Calculated properties

InAl3Ga2N6 (Cm) was studied in HSE (remark: doubtful: it includes the strain energy of another functional's geometry), where its energy relative to the composition-weighted average of InGa5N6 and InAl5N6 in their P31m forms equals -8.190 meV atom⁻¹.